Calculated properties

## TiMo2IrO8 (space group P2/m, #10)
GGA-PBE results
spin polarization P close to the Fermi level: 57.90 %

## manganese disulphide (space group Fd-3m, #227), Cr_{Mn} defect, 25% Cr doping
LDA results
remark: doubtful: the average over energy may be far from the value at the Fermi level itself, and can even change the other way
spin polarization P close to the Fermi level: 14.72 %